Within ωB97M-V//PBE0-D3(BJ), the gas-phase reaction MoF6 + H2 → MoHF5 + HF (remark: not checked against measurements) is found to have a ΔH_298K for the reaction of 104.7 kJ/mol, a free energy change ΔG for the reaction at 298 K, 1 bar of 91 kJ/mol, a free energy change ΔG for the reaction at 500 K, 1 bar of 83 kJ/mol and a free energy change ΔG for the reaction at 700 K, 1 bar of 75 kJ/mol. Within binary-encounter-Bethe (BEB) theory on Hartree-Fock orbitals with an ωB97M-V threshold, gaseous SiF3(Me-amd) (name: (N,N'-dimethylacetamidinato)trifluorosilane) (remark: not checked against measurements) is found to have an electron-impact total ionization cross section (TICS) at 10 eV of 0.157 Å², an electron-impact total ionization cross section (TICS) at 12 eV of 0.443 Å², an electron-impact total ionization cross section (TICS) at 15 eV of 1.06 Å², an electron-impact total ionization cross section (TICS) at 20 eV of 3.61 Å², an electron-impact total ionization cross section (TICS) at 30 eV of 9.24 Å² and an electron-impact total ionization cross section (TICS) at 50 eV of 15.0 Å². the ionizing electron–Zr(SiH3)Cl3 collision producing ZrCl3 + SiH3⁺ + 2e in the gas phase was studied in ωB97M-V//ωB97X-D3(BJ) (remark: not checked against measurements), where its thermodynamic threshold energy at 0 K equals 10.31 eV. A Si atom (in Cl2Si; bonded to 2 Cl, and to 2 Si of the surface) of reacted SiCl2 (inserted into a surface Si-Si bond) on H-terminated Si(100)-(2×1) (one H per dimer atom) (coverage 0.85 × 10¹⁴ cm⁻²) was studied in PBEsol ΔSCF on r²SCAN+rVV10 geometries (remark: its lab check passed, but had no case like this; other products may be lower), where its Si 2p3/2 core-electron binding energy (CEBE) from the adsorbate-free substrate's vacuum level on a scale anchored to one measured line equals 105.68 eV and its ΔBE(Si 2p3/2) vs. the substrate peak equals 1.69 eV. Within r²SCAN on r²SCAN+rVV10 geometries, an unsupported (001) nanosheet comprising 6 cationic layers of orthorhombic Pca21-HfO2 (polar axis c, each side gains 3 H2O for every 26 Å² cell, face names follow the film's polarization when cut) (remark: not checked against measurements; the film left that phase as it relaxed, and what it became depends on the search; some molecules are loosely bound and turn easily; sensitive to the arrangement of H) is found to have an electron potential energy in vacuum outside the positive polar surface minus that outside the negative one of -1.28 eV. the gas-phase dissociation ZrCp(OH)3⁺ → ZrCp(OH)2⁺ + OH was studied in ωB97M-V//ωB97X-D3(BJ) (remark: not checked against measurements), where its D(0 K) equals 2.74 eV. the gas-phase dissociative electron attachment e⁻ + AlMe2(NHMe) → AlMe(NHMe)⁻ + CH3 was studied in PBE0-D3(BJ)//ωB97X-D3(BJ) (remark: not checked against measurements), where its thermodynamic threshold energy at 0 K equals 2.54 eV. Within B3LYP-D4/C-PCM, the second transition state in the aqueous cleavage of the Si-Si bond of Si(OH)-Si across the dimer of a nine-atom cage cut from Si(100) and capped with H (a cluster model of silicon) by F⁻ (3 further explicit waters, etchant at 1 mol/L, associative path; at this point: Si-Si breaks) is found to have a d(Si–Si) for the bond to the leaving group of 3.303 Å and an imag. freq. (abs. value) of 45 cm⁻¹. Within ωB97X-D3(BJ), the gas-phase reaction Hf(CH3)2Cp2 + SiH3NHSiH3 → Hf(N(SiH3)2)(CH3)2Cp + CpH (second reactant: a molecular model of an imide bridge; surface modeled: silicon nitride) is found to have a Δ_rS(298 K, 1 bar) of 22.4 J/(mol K) and a ΔZPVE from reactants to products of -8.3 kJ/mol. antipolar orthorhombic HfO2 (space group Pbca) in which lanthanum substitutes for 12.5% of the cations and fluorine for 6.25% of the anions (0 GPa, Hf28La4O60F4 quasirandom supercell, single configuration) was studied in HSE06 on r²SCAN+rVV10 geometries (remark: not checked against measurements), where its calculated band gap E_g (counting any defect levels) equals 5.89 eV. MoO2Cl2 adsorbed on a full inhibitor layer of butylphosphonic acid (bound by BuPO3H2 → PC4H10O3* + ½ H2; 5.4 per nm²) on bare W(110) surface (A = 1.48 nm², P = 10 Pa) was studied in transition-state theory on rev-vdW-DF2//r²SCAN+rVV10 (remark: not checked against measurements; the adsorbed precursor is ionized, so this holds only at about one per cell; with estimated vibrations), where its log10 θ_mol,eq (fractional, non-reactive) at 400 °C equals -6.5. A surface O atom (bonded to Ru, and to C of the adsorbate; 0.8 Å above the adsorbate-free surface's top heavy atom) beside reacted PhSH (split into C6H5S (on O and Ru) and H (on Ru)) on Ru(0001) with a quarter monolayer of atomic oxygen adsorbed at hcp hollows in a (2×2) arrangement (coverage 0.99 × 10¹⁴ cm⁻²) was studied in r²SCAN ΔSCF on r²SCAN+rVV10 geometries (remark: its lab check passed, but had no case like this; other products may be lower), where its binding energy of the O 1s photoemission line (zero at the Fermi level, calibrated using one measured line) equals 529.67 eV.